Task: estimate the PBEsol+U result for PrNaSe₂ (#166).
Answer: net moment 0.50 μB per atom

Q: What does HSE06 hybrid DFT give for AlGaBeSe₄ (#82)?
A: The volume is 22.5 Å³ per atom.

Q: What does r2SCAN meta-GGA give for WSnBaO₆ (#149)?
A: The mean electron mass is 0.73 electron masses.

Q: What does rVV10 give for TaPtSe3Te (Cm) (-3.6% biaxial strain in the (100) plane, other dimensions held) (remark: without LO-TO splitting)?
A: The top optical phonon is 250 cm⁻¹.

Q: What does r2SCAN+D3(BJ)-ATM give for WSrBa₂O₆ (#225) (remark: without LO-TO splitting)?
A: The top optical phonon is 856 cm⁻¹.

Task: estimate the HSE06 hybrid DFT result for Al₄CuTi (#139).
Answer: density of states within about 0.2 eV of the Fermi level 0.706 states/eV per atom

Task: estimate the HSE06 hybrid DFT result for Ta₂Ca₂O₇ (#63) (external pressure of 20 GPa).
Answer: calculated smallest direct gap 4.484 eV

Task: estimate the GGA-PBEsol result for PbCd5Te3S3 (P1).
Answer: volume 30.1 Å³ per atom

Task: estimate the GGA-PBEsol result for In₄BAs₅ (#160).
Answer: volume 25.3 Å³ per atom

Q: What does GGA-PBEsol give for LiVS3 (Cm) (remark: doubtful)?
A: The static permittivity is 10.2.

Q: What does GGA-PBEsol give for YCd₂SbO₆ (#146)?
A: The hole mass (harmonic mean over directions) is 2.816 m_e, the shear modulus (Hill average) is 65.14 GPa, the Young's modulus (Hill average) is 171.4 GPa, the elastic constant C11 is 270.9 GPa and the elastic constant C12 is 135.6 GPa.

Task: estimate the GGA-PBEsol result for SrSc2TiO6 (P-3m1).
Answer: shear modulus (Hill average) 40.43 GPa, Young's modulus (Hill average) 111.3 GPa, elastic constant C11 191.3 GPa, elastic constant C12 119.1 GPa and elastic constant C13 124.3 GPa

Q: What does HSE06 hybrid DFT give for ordered Cs₀.₂Na₀.₈Cl (#71)?
A: The calculated smallest direct gap is 6.002 eV.

Task: estimate the DFT-LDA result for AgBS₂ (#122).
Answer: hole mass (harmonic mean over directions) 0.768 m_e

Q: What does r2SCAN meta-GGA give for Pb2CdSnSe4 (R3m) (+1.6% uniaxial strain along [0001], other dimensions held) (remark: without LO-TO splitting)?
A: The top optical phonon is 158 cm⁻¹.

Task: estimate the HSE06 hybrid DFT result for Co6Zn3Sn2Pb (Immm) (remark: doubtful: the cells may differ in a second way, such as a distortion that only some of them made, so their differences needn't come from the stated change).
Answer: density of states within about 0.4 eV of the Fermi level 0.277 states/eV per atom, spin polarisation near the Fermi level -27.14 %, largest spin moment on one atom 1.822 μB and energy of mixing from Co2ZnSn and Co2ZnPb in the Fm-3m structure -21.56 meV/atom

Task: estimate the GGA-PBEsol result for PbAg₂GeS₂Se₂ (#5) (remark: doubtful).
Answer: static permittivity 31.3

Q: What does HLE16 give for Ca₄AsBiO (#107) (constrained to the Ca₄AsSbO lattice)?
A: The calculated band gap is 1.45 eV.

Q: What does GGA-PBEsol give for NiRu₂Ti (#123)?
A: The elastic Debye temperature is 483.1 K.

Q: What does r2SCAN meta-GGA give for AlGa₂Tl₂Sb₅ (#160)?
A: The lowest optical phonon at the zone centre (negative if imaginary) is 21.22 cm⁻¹.

Q: What does HSE06 hybrid DFT give for AgLaO (#129)?
A: The elastic constant C44 is 13.45 GPa, the Poisson's ratio (Hill average) is 0.314, the longitudinal speed of sound in a polycrystal is 3.683 km/s, the transverse speed of sound in a polycrystal is 1.919 km/s and the elastic Debye temperature is 229.1 K.

Q: What does HSEsol give for Li₃Zn (#221)?
A: The volume is 16.5 Å³ per atom.

Task: estimate the TPSSh result for Bi₃Al₂Ga₂Sb (#5) (remark: doubtful: it includes the strain energy of another functional's geometry).
Answer: energy of mixing from GaAlBi2 and GaAlSb2 in the I-42d structure 5.122 meV/atom

Q: What does r2SCAN meta-GGA give for MgK₂H₃F (#71) (external pressure of 1.5 GPa)?
A: The lattice constant a is 3.914 Å, the lattice constant b is 4.019 Å, the lattice constant c is 13.17 Å, the density is 1.996 g/cm³, the mean distance to the nearest neighbour is 2.183 Å and the shortest distance from F to its first shell of neighbours is 2.009 Å.